Computed values

Q: What does HSE06 give for the (010) surface of InAlPAs in Pmm2 (10.2 Å film)?
A: The mean distance to the nearest neighbour is 2.460 Å, the distance between the film's outermost nuclei is 8.602 Å and the shortest distance between two atoms is 2.366 Å.

Task: estimate the r2SCAN result for the (001) face of Pt7Ag5 in C2/m (d_slab = 6.9 Å).
Answer: mean distance to the nearest neighbour 2.789 Å, distance between the film's outermost nuclei 5.086 Å and shortest distance between two atoms 2.779 Å

Task: estimate the r2SCAN result for the (110) face of MgSc3Fe2 in P4/mmm (d_slab = 6.6 Å).
Answer: mean distance to the nearest neighbour 2.747 Å, distance between the film's outermost nuclei 4.732 Å and shortest distance between two atoms 2.604 Å

Q: What does PBEsol give for the (10-10) face of InBiSe2 in R-3m (d_slab = 3.7 Å)?
A: The mean distance to the nearest neighbour is 2.739 Å, the distance between the film's outermost nuclei is 3.578 Å and the shortest distance between two atoms is 2.664 Å.

Q: What does r2SCAN give for the (11-20) face of Mg2Pd3Sn2 in R3m (d_slab = 11.2 Å)?
A: The mean distance to the nearest neighbour is 2.689 Å, the distance between the film's outermost nuclei is 9.345 Å and the shortest distance between two atoms is 2.599 Å.

Task: estimate the PBEsol result for a (110) surface slab of KNa2P (roughly 8 angstroms thick, using the ordered phase's crystallographic axes, outermost sodium atoms replaced by silver).
Answer: mean distance to the nearest neighbour 2.934 Å, height between the outermost atoms 6.273 Å and distance from a replaced site to the nearest atom of the rest of the film 2.868 Å

Q: What does r2SCAN give for the (001) surface of Ti3Cu2Al4 in C2/m (13.5 Å film)?
A: The mean distance to the nearest neighbour is 2.519 Å, the distance between the film's outermost nuclei is 11.92 Å and the shortest distance between two atoms is 2.384 Å.

Task: estimate the r2SCAN result for the (110) surface of TiNbWAl in F-43m (11.2 Å film).
Answer: mean distance to the nearest neighbour 2.713 Å, distance between the film's outermost nuclei 9.126 Å and shortest distance between two atoms 2.625 Å

Task: estimate the r2SCAN result for the (100) face of SrSnS2F in P4/nmm (d_slab = 3.9 Å).
Answer: mean distance to the nearest neighbour 2.434 Å, distance between the film's outermost nuclei 3.278 Å and shortest distance between two atoms 2.400 Å

Task: estimate the HSE06 result for the (010) surface of BaAu2GeTe4 in I222 (7.9 Å film).
Answer: mean distance to the nearest neighbour 2.717 Å, distance between the film's outermost nuclei 7.493 Å and shortest distance between two atoms 2.594 Å

Task: estimate the HSE06 result for the (110) face of CsO in Cmce (d_slab = 13.3 Å).
Answer: mean distance to the nearest neighbour 2.164 Å, distance between the film's outermost nuclei 11.97 Å and shortest distance between two atoms 1.472 Å

Task: estimate the r2SCAN result for the (010) face of PtAu4Ag in Cmc21 (d_slab = 14.8 Å).
Answer: mean distance to the nearest neighbour 2.828 Å, distance between the film's outermost nuclei 13.55 Å and shortest distance between two atoms 2.783 Å

Task: estimate the r2SCAN result for the (110) face of Ti4AgAl5 in P4/mmm (d_slab = 4.0 Å).
Answer: mean distance to the nearest neighbour 2.677 Å, distance between the film's outermost nuclei 2.821 Å and shortest distance between two atoms 2.628 Å

Task: estimate the PBEsol result for a (111) surface slab of Ti3Te (around 7 angstroms thick, outermost titanium swapped out for tin).
Answer: mean distance to the nearest neighbour 2.804 Å, height between the outermost atoms 5.949 Å and distance from a replaced site to the nearest atom of the rest of the film 3.008 Å

Q: What does r2SCAN give for the (010) surface of PtPdSi2 in P21/m (3.6 Å film)?
A: The mean distance to the nearest neighbour is 2.405 Å, the distance between the film's outermost nuclei is 2.551 Å and the shortest distance between two atoms is 2.395 Å.

Q: What does r2SCAN give for the (10-10) face of IrCu3 in P63/mmc (d_slab = 4.5 Å)?
A: The mean distance to the nearest neighbour is 2.505 Å, the distance between the film's outermost nuclei is 2.911 Å and the shortest distance between two atoms is 2.498 Å.